First-principles data

Formula  Space group  Functional  Result
trigonal ScMgPt₂Al₂  P-3m1  r2SCAN  states at Fermi level with spin-orbit coupling 0.43 per eV per atom; cohesive energy with spin-orbit coupling 4.87 eV/atom
LaAu2GeSi  I4mm  r2SCAN  wavelength (dip in reflectance) 730 nm; reflectance (dip in reflectance) 50 %
orthorhombic FrAgMgS₂  Cmme  HSE06  theoretical least direct gap 3.25 eV; theoretical band gap with spin-orbit coupling 3.24 eV; theoretical least direct gap with spin-orbit coupling 3.24 eV
tetragonal Ra₂AgScO₄  P4/mmm  r2SCAN  energy above hull 0.0 meV/atom; cohesive energy 5.28 eV/atom; density 7.51 g/cm³; formation energy with spin-orbit coupling -2.629 eV/atom
orthorhombic calcium magnesium orthosilicate  Pnma  r2SCAN  distance to the next valence band 0.00 eV
orthorhombic V₃WIr₄  Cmmm  r2SCAN  volume 14.0 Å³/atom
monoclinic Cr₂V₄S₉  C2/c  r2SCAN  field gradient Vzz (Cr) 0.55 ×10²¹ V/m²; field gradient's asymmetry (Cr) 0.46; quadrupole coupling size (Cr) 2.00 MHz; highest NQR line (Cr) 1.04 MHz
Sc4TiAl3  P4/mmm  r2SCAN  absorption of a small sphere in water (400 to 700 nm) 15 μm²/μm³; absorption of a small sphere in water (700 to 1350 nm) 3.8 μm²/μm³